Simulation summary

At the r2SCAN level, a neutral vacancy on the Br sublattice (V(Br)) in Ag2Br4LiRb (I222, no. 23) (32 atoms/cell) shows a mean outward NN displacement Δr around the defect of 0.659 Å and a largest displacement of a host atom of 1.374 Å.
At the r2SCAN level, a neutral vacancy on the Cu sublattice (V(Cu)) in CuNbPt (P-6m2, no. 187) (36 atoms/cell) shows a mean outward NN displacement Δr around the defect of -0.015 Å and a largest displacement of a host atom of 0.143 Å.
According to PBEsol, a neutral vacancy on the Si sublattice (V(Si)) (4-fold site) in NbNiSi2 (P4/nmm, no. 129) (32 atoms/cell) has a mean outward NN displacement Δr around the defect of -0.085 Å and a largest displacement of a host atom of 0.085 Å.
According to r2SCAN, neutral Si on the Ge site (Si(Ge)) (site 1 of 7) in Ge7Si4Sn (Pm, no. 6) (24 atoms/cell) has a mean outward NN displacement Δr around the defect of -0.032 Å and a largest displacement of a host atom of 0.039 Å.
According to r2SCAN, a neutral vacancy on the Sb sublattice (V(Sb)) (4-fold site) in PdRh4Sb3Sr2 (P-4m2, no. 115) (30 atoms/cell) has a mean outward NN displacement Δr around the defect of 0.039 Å and a largest displacement of a host atom of 0.106 Å.
At the r2SCAN level, a neutral vacancy on the Y sublattice (V(Y)) (site 3 of 3) in GaN8ScY6 (R-3m, no. 166) (48 atoms/cell) shows a mean outward NN displacement Δr around the defect of 0.187 Å and a largest displacement of a host atom of 0.197 Å.
According to r2SCAN, neutral Hg on the Li site (Hg(Li)) in AlHg2LiSe4 (I-4, no. 82) (40 atoms/cell) has a mean outward NN displacement Δr around the defect of 0.142 Å and a largest displacement of a host atom of 0.156 Å.
According to r2SCAN, neutral Al on the Ga site (Al(Ga)) in Al7GaP8 (P3m1, no. 156) (64 atoms/cell) has a mean outward NN displacement Δr around the defect of 0.001 Å and a largest displacement of a host atom of 0.002 Å.
At the PBEsol level, a neutral vacancy on the Co sublattice (V(Co)) (6-fold site) in Ba2Co4La2O11 (Pmmm, no. 47) (38 atoms/cell) shows a mean outward NN displacement Δr around the defect of 0.138 Å and a largest displacement of a host atom of 0.187 Å.
According to r2SCAN, a neutral vacancy on the Ag sublattice (V(Ag)) (next to 10 Ag and 2 Pt) in Ag7Pt (Fm-3m, no. 225) (32 atoms/cell) has a mean outward NN displacement Δr around the defect of -0.040 Å and a largest displacement of a host atom of 0.061 Å.
At the r2SCAN level, a neutral Y vacancy in Mg3Y3Au2Ga (P-62m) (27-atom cell) shows a mean outward NN displacement Δr around the defect of -0.054 Å and a largest displacement of a host atom of 0.445 Å.
At the r2SCAN level, a neutral vacancy on the Hf sublattice (V(Hf)) (next to 6 Hf, 4 Ir and 4 Zn) in Hf4IrZn3 (Pmmm, no. 47) (32 atoms/cell) shows a mean outward NN displacement Δr around the defect of -0.013 Å and a largest displacement of a host atom of 0.361 Å.
According to r2SCAN, a neutral Ge vacancy in Ca3RhGa3Ge2 (P-62m) (27-atom cell) has a mean outward NN displacement Δr around the defect of 0.001 Å and a largest displacement of a host atom of 0.125 Å.
According to r2SCAN, a neutral vacancy on the Ag sublattice (V(Ag)) in Ag4CaPd2 (I4/mmm, no. 139) (28 atoms/cell) has a mean outward NN displacement Δr around the defect of -0.142 Å and a largest displacement of a host atom of 1.198 Å.
At the rVV10 level, neutral vanadium on the Hf site in HfS4V (P-3m1, no. 164) (36 atoms/cell) shows a mean outward NN displacement Δr around the defect of -0.106 Å and a largest displacement of a host atom of 0.129 Å.
At the r2SCAN level, neutral Pt on the Te site (Pt(Te)) in PtSnTe (Pca21, no. 29) (24 atoms/cell) shows a mean outward NN displacement Δr around the defect of -0.067 Å and a largest displacement of a host atom of 0.233 Å.
At the r2SCAN level, a neutral vacancy on the S sublattice (V(S)) (site 1 of 3) in BS5Y6 (C2/m, no. 12) (36 atoms/cell) shows a mean outward NN displacement Δr around the defect of -0.001 Å and a largest displacement of a host atom of 0.030 Å.
At the r2SCAN level, a neutral vacancy on the O sublattice (V(O)) (next to 1 Bi and 2 In) in BiIn2IrO8 (Cmmm, no. 65) (24 atoms/cell) (remark: not the ground state) shows a mean outward NN displacement Δr around the defect of 0.090 Å and a largest displacement of a host atom of 0.227 Å.
At the HSE06 level, a neutral vacancy on the O sublattice (V(O)) (2-fold site) in RbIO2F2 (rubidium difluoroiodate) (Pca21, no. 29) (24 atoms/cell) shows a mean outward NN displacement Δr around the defect of -0.184 Å and a largest displacement of a host atom of 0.471 Å.
According to PBEsol, a neutral K-on-Rb antisite in RbKMgH4 (I4mm) (63-atom cell) has a mean outward NN displacement Δr around the defect of -0.030 Å and a largest displacement of a host atom of 0.051 Å.
At the r2SCAN level, a neutral As vacancy in In4PAsSb2 (I-42m) (32-atom cell) shows a mean outward NN displacement Δr around the defect of -0.334 Å and a largest displacement of a host atom of 0.541 Å.
At the r2SCAN level, a neutral vacancy on the Pd sublattice (V(Pd)) in PbPdTh (F-43m, no. 216) (24 atoms/cell) shows a mean outward NN displacement Δr around the defect of -0.055 Å and a largest displacement of a host atom of 0.092 Å.
At the PBEsol level, a neutral vacancy on the Cs sublattice (V(Cs)) in BaCsH6Ir (F-43m, no. 216) (72 atoms/cell) shows a mean outward NN displacement Δr around the defect of -0.073 Å and a largest displacement of a host atom of 0.173 Å.
According to r2SCAN, a neutral vacancy on the Zr sublattice (V(Zr)) (site 3 of 3) in MoSi2Zr3 (Pmc21, no. 26) (24 atoms/cell) has a mean outward NN displacement Δr around the defect of -0.048 Å and a largest displacement of a host atom of 0.306 Å.
According to r2SCAN, a neutral Y vacancy (next to 8 Pt, 2 Sc and 4 Y) in Y5ScPt6 (C2/m) (24-atom cell) has a mean outward NN displacement Δr around the defect of 0.017 Å and a largest displacement of a host atom of 0.555 Å.
According to r2SCAN, neutral Cu on the Ca site (Cu(Ca)) in Ca2CoCuN2 (Pmmm, no. 47) (24 atoms/cell) has a mean outward NN displacement Δr around the defect of 0.032 Å and a largest displacement of a host atom of 0.095 Å.
At the r2SCAN level, a neutral S-on-C antisite in MgSc4C2S (P-6m2) (32-atom cell) shows a mean outward NN displacement Δr around the defect of 0.171 Å and a largest displacement of a host atom of 0.228 Å.
According to r2SCAN, a neutral Ag-on-Au antisite (next to 2 Ag, 7 Au and 2 Ge) in Au6Ag2Ge (Cmmm) (27-atom cell) has a mean outward NN displacement Δr around the defect of -0.016 Å.
At the rVV10 level, a neutral Ti vacancy in Zr2Ti2Se5Te3 (P1) (36-atom cell) shows a mean outward NN displacement Δr around the defect of 0.033 Å and a largest displacement of a host atom of 0.318 Å.
According to r2SCAN, a neutral C vacancy (site 2 of 2) in Zr8C4N3O (R-3m) (32-atom cell) has a mean outward NN displacement Δr around the defect of 0.063 Å and a largest displacement of a host atom of 0.067 Å.
At the r2SCAN level, a neutral vacancy on the N sublattice (V(N)) (site 3 of 3) in AsGa6N3P2 (Pm, no. 6) (24 atoms/cell) shows a mean outward NN displacement Δr around the defect of -0.064 Å and a largest displacement of a host atom of 0.647 Å.
According to HSE06, a neutral Zn-on-Te antisite in Zn2SeTe (R3m) (28-atom cell) has a mean outward NN displacement Δr around the defect of -0.101 Å and a largest displacement of a host atom of 0.306 Å.